Compound  Case  Theory  Remark  Energy of substitutional Ge relative to the lowest-energy Ge configuration there [eV]  Relative stability of the Ge_Rh–V_Rh pair (energy above the most stable Ge state there) [eV]
Ge diffusion along the coincidence interface of Rh(111) with Al-terminated α-Al2O3(0001)  matched at 3:1 surface cells, rotated by 30°, Al2O3 strained by -2.2% and -2.2%  DFT-PBEsol  the same calculation in r2SCAN missed its lab check; an idealized interface; the cell's two interfaces act on each other across the thin layer  0.00  0.81